DFT results

Within AM05, NiAuIn4 (P4/mmm) is found to have a DOS within ~0.2 eV of E$_F$ of 0.369 states/eV per atom.
Within r²SCAN, a La$_2$PtCuGe$_4$(0 1 0) slab (Amm2, no. 38) (d$_{slab}$ = 4.3 Å) is found to have a DOS within ~0.2 eV of E$_F$ of 0.446 states/eV per atom.
Within r²SCAN, La$_3$Cu$_2$ (I4/mmm, no. 139) is found to have a DOS within ~0.2 eV of E$_F$ of 1.045 states/eV per atom.
Within r²SCAN, a slab cut parallel to the (001) plane of HfCrP (about 8 Å thick, with zirconium in place of the outermost hafnium) is found to have a DOS within ~0.2 eV of E$_F$ of 0.623 states/eV per atom.
a MnCoAlB$_2$(0 1 0) slab (Amm2, no. 38) (d$_{slab}$ = 8.7 Å) was studied in HSE, where its DOS within ~0.2 eV of E$_F$ equals 0.253 states/eV per atom.
Within LDA, the (001) surface of orthorhombic NiGe (Pnma) (11.5 Å film) is found to have a DOS within ~0.2 eV of E$_F$ of 0.464 states/eV per atom.
Within MS-B86bl, an Y$_2$C electride(10-11) slab (d$_{slab}$ = 15.2 Å) is found to have a DOS within ~0.2 eV of E$_F$ of 0.818 states/eV per atom.
Within BEEF-vdW, a ZrPdSn(11-20) slab (P6$_3$/mmc, no. 194) (d$_{slab}$ = 9.3 Å) is found to have a DOS within ~0.2 eV of E$_F$ of 0.774 states/eV per atom.
a Sn$_2$Si$_7$C(11-20) slab (R3m, no. 160) (d$_{slab}$ = 7.7 Å) was studied in rev-vdW-DF2, where its DOS within ~0.2 eV of E$_F$ equals 0.337 states/eV per atom.
Within LDA, a Pu$_2$Ni$_2$Sn(1 0 0) slab (P4/mbm, no. 127) (d$_{slab}$ = 3.5 Å) (remark: not the ground state) is found to have a DOS within ~0.2 eV of E$_F$ of 4.587 states/eV per atom, a spin polarization P close to the Fermi level of 89.47 % and a highest spin moment of any atom of 4.797 μ_B.
Y$_5$InSe$_4$ (I4/m, no. 87) was studied in BLYP, where its DOS within ~0.2 eV of E$_F$ equals 0.393 states/eV per atom.
A (100) film of CaZn2AlSi (about 12 Å thick ({100} on the underlying tetragonal axes), with Li for the outermost Ca) was studied in HSE, where its DOS within ~0.2 eV of E$_F$ equals 0.197 states/eV per atom.
Within TM, fluorite-type DyH$_2$ is found to have a DOS within ~0.2 eV of E$_F$ of 2.741 states/eV per atom, an avg. Fermi velocity v$_F$ of 0.691 10⁵ m/s, a spin polarization P close to the Fermi level of -91.59 % and a highest spin moment of any atom of 4.531 μ_B.
Within LDA, a Ti$_3$Cu$_2$Al$_4$(1 1 0) slab (C2/m, no. 12) (d$_{slab}$ = 11.2 Å) is found to have a DOS within ~0.2 eV of E$_F$ of 0.785 states/eV per atom.
a Rh$_3$CuGa$_4$(1 0 0) slab (I4/mmm, no. 139) (d$_{slab}$ = 10.1 Å) was studied in r²SCAN, where its DOS within ~0.2 eV of E$_F$ equals 0.471 states/eV per atom.
a Ca$_2$LaZn$_3$(1 0 1) slab (P4/mmm, no. 123) (d$_{slab}$ = 10.3 Å) was studied in r²SCAN, where its DOS within ~0.2 eV of E$_F$ equals 0.849 states/eV per atom.
Within HSE, a L12 TiPt$_3$(3 1 1) slab (Pm-3m, no. 221) (d$_{slab}$ = 5.9 Å) is found to have a DOS within ~0.2 eV of E$_F$ of 0.524 states/eV per atom.
A slab cut parallel to the (10-10) plane of CaMgAu$_2$ (thickness: approx. 9 Å, indexing: ordered cell, substitution: Zn for outermost Au) was studied in r²SCAN, where its DOS within ~0.2 eV of E$_F$ equals 0.521 states/eV per atom.
Within r2SCAN+SOC, a LuPb$_2$(1 0 0) slab (I4/mmm, no. 139) (d$_{slab}$ = 9.6 Å) is found to have a DOS within ~0.2 eV of E$_F$ of 0.852 states/eV per atom.
A (001) film of MgY2Se3 (about 9 Å thick (on the ordered crystal's own axes)) was studied in HSE, where its DOS within ~0.2 eV of E$_F$ equals 0.482 states/eV per atom.
The (11-20) surface of Ag5Cu2 (R-3m) (4.2 Å film) was studied in GGA-PBEsol (remark: doubtful), where its DOS within ~0.2 eV of E$_F$ equals 0.259 states/eV per atom.
a Co$_2$Cu$_2$Al(0 0 1) slab (I4/mmm, no. 139) (d$_{slab}$ = 14.2 Å) was studied in GGA-PBEsol, where its DOS within ~0.2 eV of E$_F$ equals 1.118 states/eV per atom, its spin polarization P close to the Fermi level equals -67.25 %, its highest spin moment of any atom equals 0.790 μ_B, its magnetocrystalline anisotropy energy (positive for an easy axis) equals -0.124 meV/atom, its areal magnetocrystalline anisotropy energy density of the film (easy axis positive) equals -2.527 mJ/m² and its μ$_{orb}$ of the most magnetic element equals 0.027 μ_B.
A (111) slab of Cs2WBr6 (cesium hexabromotungstate(IV)) (Fm-3m) (slab thickness = 12.2 Å) was studied in mBEEF, where its DOS within ~0.2 eV of E$_F$ equals 1.532 states/eV per atom.
LaZnAl (Imm2, no. 44) was studied in HSE, where its DOS within ~0.2 eV of E$_F$ equals 0.367 states/eV per atom.
Within vdW-DF3-opt1, a CaCuIn$_2$(0 1 0) slab (Cmcm, no. 63) (d$_{slab}$ = 5.3 Å) (remark: doubtful: the average over energy may be far from the value at the Fermi level itself, and can even change the other way) is found to have a DOS within ~0.2 eV of E$_F$ of 0.597 states/eV per atom.
Within GGA-PBEsol, a GdAg$_2$(1 0 1) slab (I4/mmm, no. 139) (d$_{slab}$ = 13.7 Å) is found to have a DOS within ~0.2 eV of E$_F$ of 0.968 states/eV per atom, a spin polarization P close to the Fermi level of -42.54 % and a highest spin moment of any atom of 7.022 μ_B.
a Heusler Co$_2$MnGa(1 1 0) slab (d$_{slab}$ = 8.0 Å) was studied in GGA-PBEsol, where its DOS within ~0.2 eV of E$_F$ equals 1.001 states/eV per atom, its spin polarization P close to the Fermi level equals 19.14 % and its highest spin moment of any atom equals 3.044 μ_B.
a V$_5$Se$_4$(1 0 1) slab (I4/m, no. 87) (d$_{slab}$ = 6.2 Å) was studied in r2SCAN+SOC, where its DOS within ~0.2 eV of E$_F$ equals 0.615 states/eV per atom.
a TiMoGe$_4$(1 1 0) slab (F222, no. 22) (d$_{slab}$ = 8.5 Å) was studied in r²SCAN, where its DOS within ~0.2 eV of E$_F$ equals 0.455 states/eV per atom.
Within HSE, a HfZn$_8$(1 1 0) slab (I4/mmm, no. 139) (d$_{slab}$ = 11.7 Å) is found to have a DOS within ~0.2 eV of E$_F$ of 0.324 states/eV per atom.
Within optB88-vdW, a (0001) film of Fe2Co3 (about 8 Å thick ({111} on the underlying cubic axes)) is found to have a DOS within ~0.2 eV of E$_F$ of 0.885 states/eV per atom, a spin polarization P close to the Fermi level of -69.88 % and a highest spin moment of any atom of 2.704 μ_B.
Within GGA-PBEsol, Ru$_3$Ir (Imm2, no. 44) is found to have a DOS within ~0.2 eV of E$_F$ of 0.787 states/eV per atom and an avg. Fermi velocity v$_F$ of 5.951 10⁵ m/s.